TiPdIn in Cmcm
functional: r²SCAN
C11: 175 GPa
C12: 117 GPa
C13: 74.0 GPa
C22: 163 GPa
C23: 117 GPa
C33: 179 GPa

La2Co3IrSi4 in P-4m2
functional: r²SCAN
C11: 255 GPa
C12: 77.6 GPa
C13: 86.0 GPa
C33: 150 GPa
C44: 107 GPa
C66: 105 GPa

aragonite CaCO3
functional: r²SCAN
C44: 44.4 GPa
C55: 43.3 GPa
C66: 25.4 GPa

Ba2(BO3)Br in P-3m1
functional: r²SCAN
C11: 103 GPa
C12: 46.2 GPa
C13: 24.3 GPa
C33: 60.4 GPa
C44: 15.0 GPa
C14: 1.0 GPa